We ran harmonic transition-state theory on r2SCAN+rVV10//rev-vdW-DF2 on the reaction SiH3CH3* → SiH2CH3* + H* on Si-terminated C54-TiSi2(111) precovered with 17.6 Ti per nm² (1.36 nm² cell) (remark: the same calculation in rev-vdW-DF2 missed its lab check on clean surfaces' barriers; the program warned about an electronic state) and found that its log10 of the reaction probability per collision from the gas (300 °C) is 0.0. We ran DFT (r2SCAN) on an O atom (bonded to 1 In, 1 Ga and 1 Zn; 3.52 Å from the defect) at an O vacancy holding one H (charge +1; as H on metal; the missing O was bonded to 3 In; nearest metals In at 2.0 Å, In at 2.5 Å, In at 3.2 Å, In at 3.3 Å and Ga at 3.5 Å) in In-Ga-Zn oxide (amorphous, 3:2:1 metal atomic ratio) (remark: not checked against measurements; a learned potential made the glass; without the cell's charged background, about 0.2 eV higher per unit of positive charge; with the core hole its sign may differ) and found that its initial-state O 1s binding-energy shift (relative to its element's mean in the defect-free film) is -0.01 eV and its initial-state O 1s binding-energy shift (relative to the same atom without the defect) is 0.10 eV.